Simulation summary

We ran r²SCAN+rVV10 on KMnH2F6 (P-1) (remark: the magnetic order is undecided) and found that its maximum local magnetic moment is 3.18 μ_B, its magnetic polarization J is 0.38 T and its magnetic energy difference ΔE = E_other − EFM (lowest-energy other order) is 0.0 meV per magnetic atom.

We ran DFT-LDA on Hf2W2SiH5 (#129) (compare: mixture) and found that its V0 (LDA) is 9.51 Å³/atom and its formation energy in the local density approximation is -0.468 eV per atom.